Simulation summary

Formula & Symmetry & System & Theory & Remark & Result \\
\hline
LuAl2 & Fd-3m, No. 227 & aluminum-on-lutetium-site plus lutetium monovacancy pair & r²SCAN & not checked against measurements & binding energy (positive if they attract) (Lu vacancy and Al on Lu's site) -0.09 eV \\
AlZr & Cmcm, No. 63 & Zr–Al vacancy pair & r²SCAN & not checked against measurements; uses lower magnetic states in which it wasn't relaxed & binding energy (positive if they attract) (Al vacancy and Zr vacancy) 0.73 eV \\
Cr on Mo's site beside O on S's site in free-standing monolayer 2H-MoS2 & - & - & rev-vdW-DF2 & its spin or shape changed in this method; not checked against measurements & binding energy (positive if they attract) (between neutral defects) -0.07 eV \\
Zr substituting for W adjacent to V_S in free-standing monolayer 2H-WS2 & - & - & HSE & not checked against measurements & binding energy (positive if they attract) (between neutral defects) 0.27 eV \\
AlMo3 & Pm-3n, No. 223 & molybdenum-on-aluminum-site plus aluminum monovacancy pair & r²SCAN & not checked against measurements & binding energy (positive if they attract) (Al vacancy and Mo on Al's site) 0.02 eV \\
ScSi & Cmcm, No. 63 & scandium-on-silicon-site plus silicon monovacancy pair & GGA-PBEsol & not checked against measurements & binding energy (positive if they attract) (Si vacancy and Sc on Si's site) 1.26 eV \\
Ru2Si & Pnma, No. 62 & ruthenium-on-silicon-site plus silicon monovacancy pair & r²SCAN & not checked against measurements; its lowest form is Ru vacancy plus 2 × Ru on Si's site & binding energy (positive if they attract) (Ru vacancy and 2 × Ru on Si's site) 0.47 eV \\
free-standing 2H-WSe2 ML with Ti at one W site and an H atom adsorbed beside it & - & - & rev-vdW-DF2 & the same atoms are lower as another defect; not checked against measurements & binding energy (positive if they attract) (between neutral defects) 1.46 eV \\
vacancy of As beside a vacancy of As in free-standing monolayer arsenene (buckled honeycomb) & - & - & HSE & depends on the cell's size; not checked against measurements & binding energy (positive if they attract) (between neutral defects) 1.79 eV \\
HfAl & Cmcm & Al on Hf's site paired with one Hf vacancy & r²SCAN & not checked against measurements; its lowest form is Al vacancy plus 2 × Al on Hf's site & binding energy (positive if they attract) (Al vacancy and 2 × Al on Hf's site) 0.86 eV \\
AlAu & P21/m, No. 11 & aluminum-on-gold-site plus gold monovacancy pair, unit cell angle β = 92° & GGA-PBEsol & not checked against measurements & binding energy (positive if they attract) (Au vacancy and Al on Au's site) 0.15 eV \\
Cu2Al3 & P-3m1 & Al on Cu's site paired with one Cu vacancy & GGA-PBEsol & not checked against measurements & binding energy (positive if they attract) (Cu vacancy and Al on Cu's site) 0.19 eV \\
vacancy of Te beside a vacancy of Te across the layer in free-standing monolayer 2H-WTe2 & - & - & rev-vdW-DF2 & not checked against measurements & binding energy (positive if they attract) (between neutral defects) 1.02 eV \\
adjacent C_B + H_ads pair in freestanding 1L h-BN & - & - & rev-vdW-DF2 & not checked against measurements & binding energy (positive if they attract) (between neutral defects) 3.59 eV \\
Zr substituting for Mo adjacent to V_Te in free-standing monolayer 2H-MoTe2 & - & - & r2SCAN+rVV10 & not checked against measurements & binding energy (positive if they attract) (between neutral defects) 0.30 eV \\
substitutional O at one Se site next to a vacant Se site in the same Se plane of freestanding single-layer 2H-MoSe2 & - & - & rev-vdW-DF2 & not checked against measurements & binding energy (positive if they attract) (between neutral defects) 0.04 eV \\
NbAl3 & I4/mmm, No. 139 & aluminum-on-niobium-site plus niobium monovacancy pair, Al3Ti-type structure & RPBE & not checked against measurements & binding energy (positive if they attract) (Nb vacancy and Al on Nb's site) 0.14 eV \\
Al3Zr & Pm-3m & Al-Zr divacancy & RPBE & not checked against measurements & binding energy (positive if they attract) (Al vacancy and Zr vacancy) -0.03 eV \\
Hf2Si & I4/mcm, No. 140 & silicon-on-hafnium-site plus hafnium monovacancy pair & RPBE & not checked against measurements & binding energy (positive if they attract) (Hf vacancy and Si on Hf's site) 0.72 eV \\
Pt2Si & I4/mmm & Pt on Si's site paired with one Si vacancy & GGA-PBEsol & not checked against measurements & binding energy (positive if they attract) (Si vacancy and Pt on Si's site) -0.15 eV \\
Al3Ni2 & P-3m1, No. 164 & aluminum-on-nickel-site plus nickel monovacancy pair & GGA-PBEsol & not checked against measurements & binding energy (positive if they attract) (Ni vacancy and Al on Ni's site) 0.18 eV \\
Ti5Si3 & P63/mcm, No. 193 & Ti–Si vacancy pair & r²SCAN & not checked against measurements; uses lower magnetic states in which it wasn't relaxed & binding energy (positive if they attract) (Si vacancy and Ti vacancy) 0.48 eV \\
AlCu3 & Pmmn, No. 59 & copper-on-aluminum-site plus aluminum monovacancy pair, with b the longer of the a and b axes & RPBE & not checked against measurements; its lowest form is Cu vacancy plus 2 × Cu on Al's site & binding energy (positive if they attract) (Cu vacancy and 2 × Cu on Al's site) 0.05 eV \\
two adjacent S vacancies across the layer in suspended single-layer 1T-SnS2 & - & - & r2SCAN+rVV10 & depends on the cell's size; not checked against measurements & binding energy (positive if they attract) (between neutral defects) 1.35 eV \\